DFT results

Within r²SCAN, the copper interstitial ($\mathrm{Cu_{i}}$) in β-gallium(III) oxide [C2/m] (remark: the spin is unsure; a lower state may be missing) is found to have a unpaired electrons (charge +3) of 2, a unpaired electrons (charge +2) of 1, a unpaired electrons (charge +1) of 0.0, a local moment on the Cu atom (charge +3, in its PAW sphere) of 0.91 μB and a local moment on the Cu atom (charge +2, in its PAW sphere) of 0.59 μB. An O atom (neighbours In at 2.02 Å (which has 5 O), In at 2.16 Å (5 O), In at 2.25 Å (5 O); 2.64 Å from the defect) at an O vacancy (charge +1; the missing O was bonded to 3 In and 1 Ga; nearest metals In at 2.1 Å, In at 2.3 Å, Ga at 2.7 Å, In at 2.8 Å and In at 3.6 Å) in amorphous InGaZnO4 (cooled at 270 K/ps) was studied in LAK on r2SCAN geometries (remark: not checked against measurements; a learned potential made the glass; it may ionize in a larger cell; this form is never the stable one in HSE06), where its isotropic ¹⁷O hyperfine coupling equals -89.0 MHz, its principal ¹⁷O hyperfine value (smallest in size) equals -77.0 MHz, its principal ¹⁷O hyperfine value (middle in size) equals -78.0 MHz and its principal ¹⁷O hyperfine value (largest in size) equals -110 MHz. Within r2SCAN+rVV10, a Xe atom (in FXe; bonded to F, and to O of the surface) of reacted XeF2 (split into FHOXe (with OH from the slab, with no bond to the surface) and F (on Si)) on (101) face of alpha-cristobalite SiO$_2$ carrying 4.9 hydroxyls per square nanometre as single silanols (coverage 0.61 per nm²) (remark: other products may be lower) is found to have a bond length Xe-F of 2.02 Å, a bond length Xe-O (to the surface) of 2.08 Å and a height above the adsorbate-free surface's top heavy atom of 2.8 Å. Within rev-vdW-DF2, Al(C2H5)(EtCp) adsorbed on Al-terminated RuAl(100) is found to have a shortest bond from adsorbate Al to surface Ru of 2.51 Å, a shortest bond from adsorbate Al to surface Al of 2.52 Å, a shortest bond from adsorbate C to surface Al of 2.12 Å, a longest Al-C bond length within the adsorbate of 2.15 Å and a longest C-C bond length within the adsorbate of 1.60 Å. A C atom (in CHO2; bonded to H and 2 O) of reacted HCOOH (split into CHO2 (on Si) and H (on Si)) on bare Si(100), with buckled dimers (p(2×2)) (coverage 0.85 per nm²) was studied in r2SCAN+rVV10 (remark: other products may be lower), where its bond length C-H equals 1.10 Å, its shortest bond length C-O equals 1.20 Å, its longest bond length C-O equals 1.33 Å and its height above the adsorbate-free surface's top heavy atom equals 2.2 Å. Within PBEsol, P substituting for Al at the Σ3 (112)[1-10] symmetric tilt grain boundary in L12 Al3Sc (one solute atom per 1.64 nm²) (remark: not checked against measurements) is found to have a segregation energy from a substitutional site in bulk Al3Sc (negative if bound) (most stable site) of -1.10 eV. Within rev-vdW-DF2, MoOCl$_4$ over W(110) half covered by a (2×1) O adlayer in threefold hollows (coverage 0.88 per nm², reacted: split into MoOCl3 (on O and W) and Cl (on W), 1 Mo-Cl bond opened) (remark: not checked against measurements; other products may be lower) is found to have a reactive adsorption energy from the gas (negative if exothermic) of -3.23 eV. gaseous Te(SiH3)Cl⁺ (doublet, cation of: chloro(silyl)tellurium) was studied in ωB97X-D3(BJ), where its Te-Si distance equals 2.568 Å, its Te-Cl distance equals 2.252 Å and its Cl-Te-Si angle equals 94 degrees. the binding of the C$_3$H$_6$NO$_2$⁻ anion to [Zn(H$_2$O)$_6$]²⁺ yielding [Zn(C$_3$H$_6$NO$_2$)(H$_2$O)$_4$]⁺ + 2 H$_2$O in water (ligand, in any protonation state: L-alaninate) was studied in ωB97M-V/C-PCM//B3LYP-D4 with no outer waters (remark: the same calculation in ωB97M-V/SMD missed its lab check), where its log10 of the binding constant at 25 °C equals 16.6. Within r2SCAN+rVV10, the etch reaction GaF3(s) + 2 CH4(g) → GaF(CH3)2(g) + 2 HF(g) of bulk GaF$_3$ crystal [R-3c] is found to have an overall reaction energy per atom removed of 4.55 eV. Within r2SCAN on r2SCAN+rVV10 geometries, an F atom (in C2F3O2; bonded to C; accepting an H bond from O; one of 3 alike) of the adsorbed product of the step OH* + CF3COOH → O2CCF3* + H2O on (0001)-oriented α-Al$_2$O$_3$ with its surface hydroxylated to 15.3 bridging OH per nm² (coverage 0.73 per nm²) (remark: the product may have lower forms) is found to have a Bader charge of F (ground state) of -0.67 e, a Bader charge of F (with the core hole, counting its charge) of 0.06 e, an adsorbate's gain of Bader electrons with the core hole (which overstates the charge transfer) of 0.08 and a range of the initial-state F 1s shifts over the like atoms (highest less lowest) of 0.25 eV. the elementary step MoOF$_2$* + * → MoF$_2$* + O* on Mo(111) was studied in rev-vdW-DF2 (remark: this method puts whole depositions too far uphill), where its reaction energy (each species adsorbed separately) equals 0.13 eV.